Q: What does HISS give for an As vacancy near the interface of pseudomorphic Al$_{0.25}$Ga$_{0.75}$As on GaAs(001) (6.4 Å into the GaAs from interface 1, at a site bonded to 4 Ga, Fermi level at the VBM of GaAs, against grey As) (remark: one site in one model; the defect moves or rebonds away from this site; not converged with the cell's size; not checked against measurements)?
A: The formation energy (charge -2) is 6.52 eV and the formation energy (charge -3) is 7.33 eV.

Task: estimate the r2SCAN+rVV10 result for a substrate-free HfO$_2$ film 7 cation layers thick, cut parallel to the (112) plane of the tetragonal P42/nmc crystal (indices defined for lattice constants 3.6, 3.6, 5.2 Å, nothing adsorbed) (remark: this method missed its lab check).
Answer: change from the bulk in the spacing between cation layers 1 and 2 (counted from the surface, mean of both faces) -18.8 %, change from the bulk in the spacing between cation layers 2 and 3 (counted from the surface, mean of both faces) 15.6 % and change from the bulk in the spacing between cation layers 3 and 4 (counted from the surface, mean of both faces) -2.5 %

Q: What does HSE06-D3(BJ)//r2SCAN+rVV10 with a CCSD(T) cluster correction give for the reaction O-H* + O-GaMe2* → (O)2GaMe* + CH4 (later ligand exchange; following O-H* + GaMe3 → O-GaMe2* + CH4; the grafted Ga is bonded to one O and one OH of the surface) on Si(100)-(2×1), with one OH and one H on each dimer, and every OH on the same side of the row (1.18 nm² cell) (remark: r2SCAN+rVV10 missed its lab check on barriers)?
A: The activation barrier is 1.28 eV and the reverse barrier (from the adsorbed products) is 1.61 eV.

Q: What does r2SCAN on HSE06 geometries give for Au replacing Mg in MgO (space group Fm$\bar{3}$m, cubic) (charge 0, spin 1/2, about D4h symmetry, nucleus: Au with 6 O at 2.19 to 2.37 Å, part of the defect and with the most spin) (remark: transition-metal guests' couplings missed their lab check; the orbital term is left out, and may be large)?
A: The isotropic ¹⁹⁷Au hyperfine coupling a is -174 MHz and the axial ¹⁹⁷Au hyperfine coupling b (A∥ = a + 2b) is -23.6 MHz.

Q: What does BEEF-vdW on rescaled rev-vdW-DF2 geometries give for outward diffusion of H at the Si-terminated C49-TiSi2(021) surface (axes a < c < b, the most weakly bound atom of an adsorbed layer of 9.8 H atoms/nm² (8 per cell), with the others left on the surface, from its most stable site 2.37 to 4.73 Å deep to that up to 2.37 Å deep) (remark: not checked against measurements; the real surface would probably be partly covered by its own adatoms; metastable, as a structure with another adatom moved lies lower; a lower minimum on the inner side makes the barrier from there higher; the saddle leads to a state with another adatom moved)?
A: The overall barrier (without zero-point energy) is 0.00 eV.

Task: estimate the r²SCAN result for one additional Br atom incorporated in an amorphous Ti$_{35}$Si$_{22}$N$_{43}$ matrix (individual cell, minimum-energy site, local environment: Ti at 2.52, 2.63, 2.69, 2.71 Å) (remark: a most stable site has a host atom moved to another place, and a lower one may have been missed; a learned potential made the glass).
Answer: Bader charge of Br -0.66 e, rough partial volume of Br 26.4 Å³, change in the cell's magnetic moment on adding Br -0.63 μB and largest displacement of a host atom (one of N) 4.26 Å

Task: estimate the r2SCAN+rVV10 result for a zero-bias junction of w-ZnO(0001) with N-terminated HfN(111) on both sides (8 cation layers thick, HfN (NaCl structure) strained to the film's in-plane lattice, single-domain state, abrupt interfaces, layer 1 on the negative bound-charge side) (remark: not checked against measurements; an electrode reconstructed).
Answer: out-of-plane polar cation-anion offset in cation plane 1 0.74 Å, out-of-plane polar cation-anion offset in cation plane 2 0.69 Å, out-of-plane polar cation-anion offset in cation plane 3 0.66 Å, out-of-plane polar cation-anion offset in cation plane 4 0.64 Å, out-of-plane polar cation-anion offset in cation plane 5 0.64 Å and out-of-plane polar cation-anion offset in cation plane 6 0.64 Å

Q: What does harmonic transition-state theory on RPBE//rev-vdW-DF2 give for the conversion of cyclo[CH$_2$CH$_2$CHCHCH] to cyclopentadiene and atomic hydrogen (all species adsorbed) on the silicon/titanium-terminated (0001) plane of Ti$_5$Si$_3$ (remark: the program warned about an electronic state)?
A: The log10 of the forward rate constant in s⁻¹ (200 °C) is 6.6, the log10 of the forward rate constant in s⁻¹ (300 °C) is 7.9, the log10 of the forward rate constant in s⁻¹ (400 °C) is 8.8 and the log10 of the backward rate constant in s⁻¹ (300 °C, per site at unit coverages) is -0.2.

Q: What does rev-vdW-DF2 give for N$_2$O* → NO* + N* on Rh(111) already carrying 9.9 × 10¹⁴ CO/cm² (in-plane cell area 1.01 nm²) (remark: not checked against measurements)?
A: The reaction energy (each species adsorbed separately) is -0.65 eV.

Task: estimate the r2SCAN + T-matrix and Boltzmann transport result for Sb replacing Zn in ZnTe (space group F$\bar{4}$3m, cubic) (q = +1, n$_{def}$ = 1 × 10²⁰ cm⁻³, no scattering by free carriers) (remark: this method missed its lab check on dopants that give free carriers).
Answer: lattice thermal conductivity at 300 K (with only the defect's mass change) 16.3 W/(m K)

Q: What does rev-vdW-DF2 give for the band of the O-H stretch of hydrogen-bonded OH bonded to Si (one mode per cell) at the reacting site after the step O-H* + HfCp(NMe2)3 → O-Hf(NMe2)3* + CpH on (101) surface of α-cristobalite SiO$_2$ with 4.9 Q³ silanols/nm² (in-plane cell area of 1.6 nm²) (remark: not checked against measurements; the product may have lower forms)?
A: The infrared intensity (per cell, field normal to the surface) is 730 km/mol.

Q: What does rev-vdW-DF2 give for solid Re(Me)4O (molecular crystal, space group C2/c, 2 formula units per primitive cell) (remark: this method missed its lab check on differences between like compounds)?
A: The change in zero-point energy on sublimation is -4.0 kJ/mol.